First-principles data

Q: What does DFT-LDA give for Pb2Zn3S3Se2 (space group R3m, no. 160)?
A: The calculated smallest direct gap is 0.957 eV.

Task: estimate the WC result for GaB2P3 (space group P3m1, no. 156) (+1.6% biaxial (0001) strain at constant perpendicular cell length) (remark: doubtful: the gap is so narrow that the bands may be crossed or inverted).
Answer: calculated smallest direct gap 0.974 eV

Task: estimate the BEEF-vdW result for ordered In0.5Ga0.5BP2 (space group Amm2, no. 38).
Answer: calculated smallest direct gap 0.607 eV

Q: What does r2SCAN+D4 give for SrCaNCl (space group R3m, no. 160)?
A: The calculated smallest direct gap is 2.416 eV.